{"compound": "bare Cu(111) versus amorphous SiO2 with 4.1 OH per nm²", "system": "initial uptake of HfCl4 after the inhibitor hexafluoroacetylacetone (enol) (100 Pa; a layer with a one-molecule gap in each cell wherever it stays), precursor at 10 Pa", "method": "transition-state theory on r2SCAN+rVV10 (no better than guessing on published processes)", "remark": "this method missed its lab check on sticking probabilities; first steps on ideal surfaces, not a film's selectivity; one patch of a glass that a learned potential made; the limits are for a further step that takes 1 s or no time; the slab has a lower form; this approach missed its lab check on selectivity; uptake on Cu(111) is rough", "lower bound on the base-10 logarithm of the uptake rate on Cu(111) relative to SiO2 at 150 °C": -3.5, "lower bound on the base-10 logarithm of the uptake rate on Cu(111) relative to SiO2 at 250 °C": -5.9, "lower bound on the base-10 logarithm of the uptake rate on Cu(111) relative to SiO2 at 350 °C": -7.5, "upper bound of log_10(r_Cu(111)/r_SiO2), r = uptake rate, at 150 °C": 0.0, "upper bound of log_10(r_Cu(111)/r_SiO2), r = uptake rate, at 250 °C": 0.0, "upper bound of log_10(r_Cu(111)/r_SiO2), r = uptake rate, at 350 °C": 0.0}